First-principles data

Compound & Space group & Method & Calculated energy gap [eV] \\
\hline
SrScO(BO3) & Pnma & HSE06 & 5.94 \\